Calculated properties

formula & symmetry & method & mean bond length between the Ir site and its 6 nearest neighbours [Å] \\
\hline
Ir2Ge3 & C2/c & r2SCAN & 2.486 \\
Nb₄Ni₃Ir₅ & Pm, No. 6 & r2SCAN & 2.544 \\